B3LYP-D4/C-PCM gives the first transition state in the aqueous cleavage of the Si-O bond of SiF3-OGa(OH)2(H2O) (a cluster model of a silicate of Ga) by HF2⁻ (3 further explicit waters, etchant at 1 mol/L, associative path; at this point: Si-F forms and H transfer) a Si–O(leaving group) distance of 1.575 Å, an imaginary frequency magnitude of 79 1/cm, a Si-F distance (forming bond) of 2.427 Å and an angle between the forming bond and the leaving-group bond of 85 degrees.
B3LYP-D4/C-PCM gives the first transition state in the aqueous cleavage of the Si-O bond of Si(CH3)2(OH)-OH (a cluster model of a low-k organosilicate) by acid hydrolysis with H3O⁺ (3 further explicit waters, etchant at 1 mol/L, associative path; at this point: Si-O forms and H transfer) a Si–O(leaving group) distance of 1.809 Å, an imaginary frequency magnitude of 107 1/cm, a Si-O distance (forming bond) of 2.380 Å and an angle between the forming bond and the leaving-group bond of 176 degrees.
B3LYP-D4/C-PCM predicts that the first transition state in the aqueous cleavage of the Si-O bond of SiF3-OSiH3 (a cluster model of SiO2) by HF (2 further explicit waters, etchant at 1 mol/L, associative path; at this point: Si-F forms and H transfer) has a Si–O(leaving group) distance of 1.597 Å, an imaginary frequency magnitude of 254 1/cm, a Si-F distance (forming bond) of 2.275 Å and an angle between the forming bond and the leaving-group bond of 82 degrees.
B3LYP-D4/C-PCM gives the fourth transition state in the aqueous cleavage of the Si-O bond of SiF3-OTi(OH)3 (a cluster model of a silicate of Ti) by OH⁻ (3 further explicit waters, etchant at 1 mol/L, associative path; at this point: Si-O breaks) a Si–O(leaving group) distance of 2.721 Å and an imaginary frequency magnitude of 49 1/cm.